{"formula": "ScZrIn", "case": "(100)-oriented film, thickness ~8 Å, Tl replacing the outermost In atoms", "xc": "GGA-PBEsol", "mean density of states in a window of roughly ±0.2 eV centred on E_F [states/eV per atom]": 1.161}
{"formula": "Pd4Au3(110)", "sg": "Immm", "case": "t_film = 11.4 Å", "xc": "HSE06", "mean density of states in a window of roughly ±0.2 eV centred on E_F [states/eV per atom]": 0.638}